DFT results

Pb-substituted Ruddlesden-Popper Sr3Ti2O7 (1 Pb on Sr sites per 2 f.u.), stress-free, space group P1, the ideal Ruddlesden-Popper cell's axes a ≤ b | DFT-LDA (remark: not checked against measurements; includes local shifts around the defects) | mean polar displacement Δ_Ti along a 0.003 Å | polar displacement parallel to b averaged over titanium sites 0.032 Å | average polar displacement of Ti along c 0.011 Å
otherwise clean Si(001)-(2×1) with a Ge top layer, reaction PH* → P* + H* (decomposition of an adsorbed fragment; the group's H moves to a surface Ge atom that is two bonds from its site) bridging the two atoms of one dimer (Ge and Ge), lateral cell area of 2.36 nm² | r²SCAN+rVV10 | zero-point correction to the activation barrier -0.09 eV | ΔZPE of reaction -0.02 eV
interstitial H near the Al2O3/Si(001) interface, 7.9 Å into the Si from interface 2, the lower (001) face of Si against Al2O3, bonded to 2 Si at charge +1, bonded to 1 Si at charge -1 | r2SCAN meta-GGA (remark: one site in one model; shallow levels aren't counted) | ground-state charge state in the p-type limit (EF at the Si VBM) 1 e | charge state of lowest formation energy at the Si conduction band minimum -1 e
a-SiO2 with Si-CH3 species at an areal density of 4.1 nm⁻², etch step (*O)2Si(CH3)2 + HF(g) + H2O(g) → (*O)2SiF(CH3) + CH4(g) + H2O(g) (HF replacing CH3, with H2O as the proton's relay), site: Si, initial bonds: O 1.64 Å, O 1.65 Å, C 1.84 Å, C 1.85 Å, bond broken: 1.85 Å, cell area: 1.45 nm² | r²SCAN+rVV10 (remark: may include the release of crowding strain; one patch of a glass that a learned potential made; one site of one small amorphous model) | ZPVE term in ΔEr (sep. reactants → sep. products) 0.04 eV
a free-standing (001) film of 12 cation layers cut from polar orthorhombic (Pca21) Hf0.5Zr0.5O2, polar axis c, Hf and Zr in alternate planes, 1×2 cell, with 1 × (O²⁻ added on the positive face and O²⁻ taken off on the negative face) per 53 Å² cell | LDA on r²SCAN+rVV10 geometries (remark: not checked against measurements) | surface energy per unit area (mean of both faces) 2.1 J m⁻² | excess energy over the monoclinic bulk crystal (space group P21/c) 337.3 meV per cation | relative energy of the parent bulk polymorph, referenced to bulk monoclinic P21/c 43.9 meV per cation | E_vac(P+ face) − E_vac(P− face) -0.25 eV
CHCCCCH/Mo(110) | rev-vdW-DF2 (remark: this method missed its lab check) | formation energy referenced to gas-phase CH4 and H2 4.46 eV
the reaction CH3C(C)CH2* + O* → CH3C(C)CH* + OH* on Ru(0001) | rev-vdW-DF2 (remark: this method missed its lab check) | barrier height from the separately adsorbed reactants 1.47 eV
a-In-Ga-O (cation ratio In:Ga = 2:1), O atom (neighbours Ga at 1.86 Å (which has 3 O), In at 2.09 Å (6 O), In at 2.29 Å (5 O), In at 2.37 Å (6 O); 2.78 Å from the defect) at an O vacancy (charge +1; the missing O was bonded to 1 In and 2 Ga; nearest metals Ga at 1.8 Å, Ga at 2.1 Å, In at 2.3 Å, In at 3.1 Å and In at 3.5 Å) | HSE06 on r²SCAN geometries (remark: a learned potential made the glass; it may ionize in a larger cell; this form is never the stable one in HSE06) | s-orbital spin population in the atom's PAW sphere 0.006 electrons | spin-up minus spin-down p occupancy of the atom's PAW sphere 0.054 electrons